At the TASK level, interstitial H near the interface of amorphous Al2O3 on bixbyite In2O3(001) (2.3 Å into the bixbyite In2O3 from interface 1, bonded to 1 O at charge +1, bonded to 2 In at charge -1) (remark: one site in one model; shallow levels aren't counted) shows an energetically favoured charge state throughout the energy gap of In2O3 in the bixbyite structure of 1 e.